First-principles data

According to PBEsol, Cd4ZnTe5 in Cm ((001) in-plane biaxial strain of -1.5%, no out-of-plane cell relaxation) has a directionally averaged hole effective mass (harmonic mean) of 0.158 mₑ, an E_strain of 4.973 meV/atom and a mean in-plane stress σ_∥ (positive = tensile) of -1.558 GPa.
At the vdW-DF-cx level, YAl3O6 in C2/m (remark: doubtful) shows a directionally averaged hole effective mass (harmonic mean) of 1.742 mₑ.
According to mBJ, GaScO3 in R3m has a directionally averaged hole effective mass (harmonic mean) of 0.982 mₑ.
According to PBE, BaNCTeCl in P21/m (-2.4% (100) biaxial strain) (remark: doubtful) has a directionally averaged hole effective mass (harmonic mean) of 1.276 mₑ.